First-principles data

compound & space group & system & method & work function [eV] & measured \\
\hline
MgScRhPd & - & film with its surfaces parallel to the (110) planes, thickness ~11 Å, Li replacing the outermost Mg atoms & r2SCAN & 3.92 & - \\
Hf₄Se & I4̄2d & (100) surface plane, 4.1 Å thin film & r2SCAN & 3.11 & - \\
ZrMnGe & I4/mmm & (001) surface plane, 13.5 Å thin film & HSE06 & 3.29 & - \\
Sr2Cu & Pnma & (010) surface, 4.3 Å film & HISS & 2.54 & - \\
NbAu4Ag & P4/mmm & (110) surface, 6.1 Å film & HSE06 & 4.46 & - \\
Ta₂Mo & I4/mmm & (110) surface plane, 11.3 Å thin film & rMS-RPBEl & 4.55 & - \\
Os₂B₃ & P6₃/mmc & (101̄0) surface plane, 5.1 Å thin film & BEEF-vdW & 5.42 & - \\
Au2Ag7Ga2 & C2/m & (010) surface, 8.0 Å film & HISS & 4.33 & - \\
Ti₂IrGe₂ & C2/m & (001) surface plane, 8.4 Å thin film & HISS & 4.04 & - \\
Hf₃VS₄Se₄ & Pm & isolated sheet, 1L & rVV10 & 5.83 & - \\
CaSc₂Pd₂ & P4/mbm & (100) surface plane, 3.9 Å thin film & r2SCAN & 3.35 & - \\
ZrTiCu & - & film with its surfaces parallel to the (110) planes, thickness ~9 Å, Ag replacing the outermost Cu atoms & PBEsol & 4.08 & - \\
Sc2V2O7 & C2/m & (010) surface, 13.3 Å film & PBEsol & 3.31 & - \\
Ti₃Ir₂NiInAl₂ & Amm2 & (010) surface plane, 18.7 Å thin film & TASK & 3.93 & - \\
BaPtGa₃ & - & film with its surfaces parallel to the (100) planes, thickness ~11 Å, Al replacing the outermost Ga atoms & HSE12s & 3.64 & - \\
Ni₂Si & Pmmn & (010) surface plane, 9.4 Å thin film & rev-vdW-DF2 & 5.18 & Ni2Si (Pnma): work function 4.9 eV \\